Calculations on ordered Rb₀.₅Na₀.₅VO₃ [C2/c] with r²SCAN yield a me* at 3° from the ab-plane normal of 6.6 m0, a b-axis electron effective mass of 10 m0 and a conduction-band effective mass at 3° from the a axis of 28 m0.
With r2SCAN+rVV10, we obtain for SnTlCsS₃ [P-1] a calculated energy band gap of 2.20 eV.
With r²SCAN, we obtain for AuPt₂La₄ [I4₁/amd] an unscreened Drude plasma energy of 1.95 eV, a minimum unscreened plasma energy over polarizations of 1.60 eV, a lowest plasmon energy ħω_pl of 11.48 eV, a −ε1/ε2 at 633 nm of 0.73, a solar absorptivity of the opaque material of 40 % and a visible light transmittance of a 10 nm film of 40 %.
With r2SCAN+rVV10, we obtain for TlSb3F18 [P-3] a ΔEf of -2.39 eV atom⁻¹.